Calculated properties

* Na3La(O2)3 (space group No. 1): DD-RSH-CAM with spin-orbit coupling calculated difference between the lowest direct and fundamental band gaps (E_dir − Eg) in DD-RSH-CAM 0.00 eV
* Sr2Si3O8 (001) surface (space group No. 14): r2SCAN meta-GGA IP 5.0 eV
* thorium hafnium oxide (ThHf2O6) (space group No. 62), (201) facet, against: GaN: HSE06, as a correction to r²SCAN (remark: about 0.7 eV more on a face of like energy) HSE06 ionization potential 7.10 eV, EA (HSE06) 0.62 eV
* intermetallic Fe3Sn4 (space group No. 12): r2SCAN meta-GGA ρ_calc 8.00 g/cc, energy above the lowest-energy combination of other phases 117 meV per atom, E_coh per atom 3.75 eV per atom, N(EF) 0.48 per eV per atom
* BiW2S4Cl3 (space group No. 149), S-site P: the study of a defect (r²SCAN+rVV10, against HSE06's band edges) mid-gap defect formation energy in the most favourable chemical-potential limit 0.76 eV
* calcium scandium oxide (Ca3Sc4O9) (space group No. 12): HSE06 hybrid DFT bulk modulus calculated with the HSE06 hybrid functional 152 GPa, HSE06 shear modulus G 82 GPa, elastic modulus E at the HSE06 level 208 GPa
* Cs2Ca2BiSb (space group Pmma): r²SCAN+rVV10 formation energy -1.0 eV per atom
* Sc13Ru7IrPt6Si (010) surface (space group No. 1): r2SCAN meta-GGA surface energy σ 2.0 J/m^2